Simulation summary

At the r2SCAN molecular dynamics level, the recoil ejection of TiCl from the surface of clean TiN(100) after replacing N with 3 Cl at 1.4 nm⁻² (kick along the outward normal to the group TiCl as a whole with ligands that it shared with its neighbours, which has 4 Ti-N and 3 Cl-Ti bonds to the surface and whose Ti lies 2.53 Å below the highest atom, 0.71 nm² cell at 0 K, one trajectory after a recoil of 9.946 eV, the departing fragment being the kicked atoms with any ligands that hung on them, less any that have broken away) shows a Δz_frag at t = 12.54 fs of 0.58 Å, a Δz_frag at t = 22.66 fs of 1.02 Å, a Δz_frag at t = 36.06 fs of 1.55 Å, a Δz_frag at t = 51.05 fs of 2.07 Å, a Δz_frag at t = 66.98 fs of 2.57 Å and a Δz_frag at t = 83.24 fs of 3.05 Å.

According to r2SCAN molecular dynamics, the recoil ejection of HfCl from the surface of chlorinated monoclinic HfO2(-111), with 2.3 terminal Cl and 6.9 bridging Cl per nm² (kick along the outward normal to the group HfCl as a whole with ligands that it shared with its neighbours, which has 6 Hf-O, 1 Hf-Cl and 1 Cl-Hf bonds to the surface and whose Hf lies 2.88 Å below the highest atom, 1.31 nm² cell at 0 K, one trajectory after a recoil of 15.58 eV, the departing fragment being the kicked atoms with any ligands that hung on them, less any that have broken away) (remark: may be off, as the trajectory didn't conserve energy well) has a Δz_frag at t = 344.68 fs of 6.51 Å and a Δz_frag at t = 392.68 fs of 7.01 Å.